Computed values

Crystal & Symmetry & Method & Result & experiment \\
\hline
LiTl3Np2Te6 & C2/m & r²SCAN+rVV10 & Tl 6s PDOS per atom integrated over occupied states 1.9; DOS-weighted average of E − E_VBM over occupied Tl 6s states -4.51 eV; Tl 6p PDOS per atom integrated over occupied states 1.1; Np 6d PDOS per atom integrated over occupied states 2.4; Np 5f PDOS per atom integrated over occupied states 4.0; DOS-weighted average of E − E_VBM over occupied Np 5f states -1.04 eV & - \\
alpha-MnAs & P63/mmc & r2SCAN & saturation magnetisation μ_0M_s 1.23 T; spin polarization at E_F 8 % & saturation magnetisation 0.842 T (298 K) \\
Cu2BaCs2Cl6 & C2/m & r²SCAN+rVV10 & heat of formation -1.85 eV/atom & - \\
Mo2Rh6Pt & C2/m & r2SCAN & ratio of absorption cross-section to particle volume for a small sphere suspended in water at wavelengths of 400 to 700 nm 6.2 μm²/μm³; ratio of absorption cross-section to particle volume for a small sphere suspended in water at wavelengths of 700 to 1350 nm 2.2 μm²/μm³ & - \\
CrAlMnO4 & Imma & r²SCAN+U & CBM effective mass 1.10 m_0 & - \\
NaGaC2O6 & R-3 & r2SCAN & energy spacing of the two uppermost valence bands 0.00 eV & - \\
ZrPdAl2 & Cmcm & r2SCAN & optical reflectivity R at 450 nm 48 %; optical reflectivity R at 550 nm 54 %; optical reflectivity R at 633 nm 56 %; optical reflectivity R at 650 nm 56 % & - \\
ZrCdTlF7 & Cmcm & r2SCAN & shortest Zr–F bond length 2.02 angstrom; shortest Cd–F bond length 2.23 angstrom; shortest Tl–F bond length 2.96 angstrom & - \\
C16H12O4Sn & P-421c & r²SCAN+rVV10 & mean Bader effective charge Q_B of Sn 1.76 e; mean Bader effective charge Q_B of H 0.10 e; mean Bader effective charge Q_B of C 0.10 e; mean Bader effective charge Q_B of O -1.15 e & - \\
AlTi4Sb & C2/m & r2SCAN & ρ × λ (worst axis) 37.9 ×10⁻¹⁶ Ω m²; spin polarization P of the electric current 3 % & - \\
C4H16Cl2N8NiS4 & I4 & r²SCAN+rVV10 & EFG V_zz (S) 21.0 ×10²¹ V/m²; η of the EFG at S 0.17; unsigned quadrupole coupling constant (QCC) of S 35.2 MHz; position of the highest-frequency peak in the sulfur NQR spectrum 17.7 MHz & - \\
SrNaP3O9 & P-1 & r2SCAN & heat of formation -2.63 eV/atom & - \\